Calculated properties

Calculations on interstitial K in α-quartz SiO2 [P3221] (charge 0, spin 1/2, about C1 symmetry, nucleus: O with 2 Si at 1.60 to 1.61 Å, 3.59 Å from the atom with the most spin, mean of 2 alike) with HSE06 (remark: this charge is never the stable one) yield a principal component of A(¹⁷O) with the smallest absolute value of -13.1 MHz, a ¹⁷O A-tensor eigenvalue of intermediate magnitude of -13.2 MHz, an oxygen-17 hyperfine interaction tensor eigenvalue farthest from zero of -16.9 MHz and a core spin-polarisation contribution to A$_{iso}$(¹⁷O) of 0.55 MHz.
Calculations on Si on Y's site next to interstitial H in cubic Y2O3 [Ia-3] (charge +1, spin 1/2, on the Y site with 6 O at a mean 2.28 Å, about C1 symmetry, nucleus: O with 3 Y at 2.20 Å, 2.9 Å from the atom with the most spin) with HSE06 (remark: this charge is never the stable one) yield a principal component of A(¹⁷O) with the smallest absolute value of -15.1 MHz, a ¹⁷O A-tensor eigenvalue of intermediate magnitude of -15.2 MHz, an oxygen-17 hyperfine interaction tensor eigenvalue farthest from zero of -29.4 MHz and a core spin-polarisation contribution to A$_{iso}$(¹⁷O) of 3.59 MHz.
With HSE06, we obtain for the point defect $\mathrm{Ni_{Ti}}$ in tetragonal TiSrO$_3$ [I4/mcm] (charge -1, spin 1/2, about C1 symmetry, nucleus: O with 1 Ti at 1.91 Å, 1 Ni at 1.94 Å and 4 Sr at 2.66 to 2.79 Å, 1.94 Å from the atom with the most spin) (remark: some of the distortion may be the host's own) a principal component of A(¹⁷O) with the smallest absolute value of -10.1 MHz, a ¹⁷O A-tensor eigenvalue of intermediate magnitude of -13.6 MHz, an oxygen-17 hyperfine interaction tensor eigenvalue farthest from zero of -13.7 MHz and a core spin-polarisation contribution to A$_{iso}$(¹⁷O) of -2.24 MHz.
With HSE06, we obtain for the $\mathrm{S_{O}}$–$\mathrm{Si_{Hf}}$ complex in monoclinic HfO$_2$ (charge +1, spin 1/2, on the O site with 4 Hf at a mean 2.20 Å, about C1 symmetry, nucleus: O with 3 Hf at 2.03 to 2.15 Å, 3.14 Å from the atom with the most spin) (remark: this charge is never the stable one) a principal component of A(¹⁷O) with the smallest absolute value of -2.21 MHz, a ¹⁷O A-tensor eigenvalue of intermediate magnitude of -2.32 MHz, an oxygen-17 hyperfine interaction tensor eigenvalue farthest from zero of -14.0 MHz and a core spin-polarisation contribution to A$_{iso}$(¹⁷O) of 3.14 MHz.
Calculations on the point defect $\mathrm{Ni_{Zr}}$ in monoclinic ZrO$_2$ (charge 0, spin 1, about C1 symmetry, nucleus: O with 1 Ni at 2.10 Å and 3 Zr at 2.10 to 2.22 Å, 2.1 Å from the atom with the most spin) with HSE06 (remark: a lower, rearranged state exists) yield a principal component of A(¹⁷O) with the smallest absolute value of -20.4 MHz, a ¹⁷O A-tensor eigenvalue of intermediate magnitude of -20.5 MHz, an oxygen-17 hyperfine interaction tensor eigenvalue farthest from zero of -38.4 MHz and a core spin-polarisation contribution to A$_{iso}$(¹⁷O) of 4.38 MHz.
With HSE06, we obtain for the $\mathrm{Y_{Al}}$–$\mathrm{Va_{O}}$ complex in α-Al$_2$O$_3$ [R$\bar{3}$c] (charge +1, spin 1/2, about C1 symmetry, nucleus: O with 4 Al at 1.88 to 2.09 Å, 1.94 Å from the atom with the most spin) a principal component of A(¹⁷O) with the smallest absolute value of -14.4 MHz, a ¹⁷O A-tensor eigenvalue of intermediate magnitude of -14.4 MHz, an oxygen-17 hyperfine interaction tensor eigenvalue farthest from zero of -26.6 MHz and a core spin-polarisation contribution to A$_{iso}$(¹⁷O) of 2.88 MHz.
With HSE06, we obtain for N on O's site next to Y on Ti's site in anatase TiO2 [I41/amd] (charge -1, spin 1/2, about C2v symmetry, nucleus: O with 3 Ti at 1.84 to 2.01 Å, 3.91 Å from the atom with the most spin, mean of 2 alike) (remark: this charge is never the stable one) a principal component of A(¹⁷O) with the smallest absolute value of 2.03 MHz, a ¹⁷O A-tensor eigenvalue of intermediate magnitude of 2.12 MHz, an oxygen-17 hyperfine interaction tensor eigenvalue farthest from zero of 2.57 MHz and a core spin-polarisation contribution to A$_{iso}$(¹⁷O) of -0.07 MHz.
With HSE06, we obtain for the point defect $\mathrm{Mo_{Sn}}$ in tetragonal rutile SnO$_2$ (charge +1, spin 1/2, about D2h symmetry, nucleus: O with 3 Sn at 2.06 Å, 3.61 Å from the atom with the most spin, mean of 4 alike) a principal component of A(¹⁷O) with the smallest absolute value of -0.46 MHz, a ¹⁷O A-tensor eigenvalue of intermediate magnitude of -1.03 MHz, an oxygen-17 hyperfine interaction tensor eigenvalue farthest from zero of -1.20 MHz and a core spin-polarisation contribution to A$_{iso}$(¹⁷O) of 0.01 MHz.
Calculations on the point defect $\mathrm{Y_{Hf}}$ in ZrHfO$_4$ [Pc] (polar orthorhombic phase, Hf and Zr in alternate (001) planes, charge 0, spin 1/2, about C1 symmetry, nucleus: O with 2 Hf at 2.06 to 2.12 Å and 1 Zr at 2.18 Å, 2.7 Å from the atom with the most spin) with HSE06 (remark: a lower, rearranged state exists; the defect's images may have set the spin's place) yield a principal component of A(¹⁷O) with the smallest absolute value of 0.83 MHz, a ¹⁷O A-tensor eigenvalue of intermediate magnitude of 1.04 MHz, an oxygen-17 hyperfine interaction tensor eigenvalue farthest from zero of -21.0 MHz and a core spin-polarisation contribution to A$_{iso}$(¹⁷O) of 6.10 MHz.
With HSE06, we obtain for the $\mathrm{Al_{La}}$–$\mathrm{Sr_{La}}$ complex in hexagonal La$_2$O$_3$ [P$\bar{3}$m1] (charge 0, spin 1/2, about C1 symmetry, nucleus: O with 4 La at 2.38 to 2.47 Å, 2.91 Å from the atom with the most spin) (remark: a lower, rearranged state exists) a principal component of A(¹⁷O) with the smallest absolute value of 1.34 MHz, a ¹⁷O A-tensor eigenvalue of intermediate magnitude of 1.40 MHz, an oxygen-17 hyperfine interaction tensor eigenvalue farthest from zero of -15.1 MHz and a core spin-polarisation contribution to A$_{iso}$(¹⁷O) of 4.56 MHz.
With HSE06, we obtain for Al on Si's site next to a vacancy of O in ZrSiO4 [I41/amd] (charge +2, spin 1/2, about C1 symmetry, nucleus: O with 2 Zr at 2.18 to 2.24 Å and 1 O at 2.45 Å, with the most spin) a principal component of A(¹⁷O) with the smallest absolute value of 91.2 MHz, a ¹⁷O A-tensor eigenvalue of intermediate magnitude of 92.5 MHz, an oxygen-17 hyperfine interaction tensor eigenvalue farthest from zero of -306 MHz and a core spin-polarisation contribution to A$_{iso}$(¹⁷O) of 114 MHz.
With HSE06, we obtain for the $\mathrm{Cu_{Zn}}$–$\mathrm{N_{O}}$ complex in ZnO (charge +3, spin 1/2, about Cs symmetry, nucleus: O with 4 Zn at 1.90 to 2.02 Å, 3.02 Å from the atom with the most spin, mean of 2 alike) (remark: may be spin-contaminated) a principal component of A(¹⁷O) with the smallest absolute value of 0.45 MHz, a ¹⁷O A-tensor eigenvalue of intermediate magnitude of 0.60 MHz, an oxygen-17 hyperfine interaction tensor eigenvalue farthest from zero of -3.83 MHz and a core spin-polarisation contribution to A$_{iso}$(¹⁷O) of 0.94 MHz.
Calculations on the $\mathrm{F_{O}}$–$\mathrm{Ti_{Ga}}$ complex in monoclinic Ga$_2$O$_3$ (charge +1, spin 1/2, on the O site with 3 Ga at a mean 1.91 Å and the Ga site with 6 O at a mean 2.00 Å, about C1 symmetry, nucleus: O with 2 Ga at 1.83 to 1.93 Å and 1 Ti at 1.99 Å, 1.99 Å from the atom with the most spin) with HSE06 yield a principal component of A(¹⁷O) with the smallest absolute value of 0.12 MHz, a ¹⁷O A-tensor eigenvalue of intermediate magnitude of 6.44 MHz, an oxygen-17 hyperfine interaction tensor eigenvalue farthest from zero of 8.71 MHz and a core spin-polarisation contribution to A$_{iso}$(¹⁷O) of -0.02 MHz.
Calculations on the $\mathrm{B_{Mg}}$–$\mathrm{Sc_{Mg}}$ complex in MgO (charge +1, spin 1/2, about Cs symmetry, nucleus: O with 1 B at 1.53 Å and 5 Mg at 2.09 to 2.40 Å, 1.53 Å from the atom with the most spin, mean of 2 alike) with HSE06 yield a principal component of A(¹⁷O) with the smallest absolute value of -52.5 MHz, a ¹⁷O A-tensor eigenvalue of intermediate magnitude of -52.9 MHz, an oxygen-17 hyperfine interaction tensor eigenvalue farthest from zero of -70.7 MHz and a core spin-polarisation contribution to A$_{iso}$(¹⁷O) of 2.87 MHz.
With HSE06, we obtain for the point defect $\mathrm{Cu_{Ge}}$ in rutile GeO$_2$ [P4$_2$/mnm] (charge +1, spin 2, about C2v symmetry, nucleus: O with 2 Ge at 1.83 to 1.87 Å and 1 Cu at 1.90 Å, 1.9 Å from the atom with the most spin, mean of 2 alike) a principal component of A(¹⁷O) with the smallest absolute value of -9.00 MHz, a ¹⁷O A-tensor eigenvalue of intermediate magnitude of -9.55 MHz, an oxygen-17 hyperfine interaction tensor eigenvalue farthest from zero of -31.4 MHz and a core spin-polarisation contribution to A$_{iso}$(¹⁷O) of 5.93 MHz.
Calculations on the $\mathrm{N_{C}}$–$\mathrm{O_{C}}$ complex in diamond (C) (charge 0, spin 1/2, about Cs symmetry, nucleus: O with 2 C at 1.39 Å, part of the defect, 2.01 Å from the atom with the most spin) with HSE06 yield a principal component of A(¹⁷O) with the smallest absolute value of -199 MHz, a ¹⁷O A-tensor eigenvalue of intermediate magnitude of -200 MHz, an oxygen-17 hyperfine interaction tensor eigenvalue farthest from zero of -244 MHz and a core spin-polarisation contribution to A$_{iso}$(¹⁷O) of 8.44 MHz.
With HSE06, we obtain for the $\mathrm{B_{Si}}$–$\mathrm{B_{Si}}$ complex in sinoite (Si$_2$N$_2$O) (charge -1, spin 1/2, about C1 symmetry, nucleus: O with 1 B at 1.46 Å and 1 Si at 1.61 Å, 2.47 Å from the atom with the most spin) a principal component of A(¹⁷O) with the smallest absolute value of -16.6 MHz, a ¹⁷O A-tensor eigenvalue of intermediate magnitude of -16.7 MHz, an oxygen-17 hyperfine interaction tensor eigenvalue farthest from zero of -32.0 MHz and a core spin-polarisation contribution to A$_{iso}$(¹⁷O) of 3.71 MHz.